Compound & Method & Bulk modulus K [GPa] \\
\hline
cryolite-type Na3ScCl6 & r2SCAN & 25 \\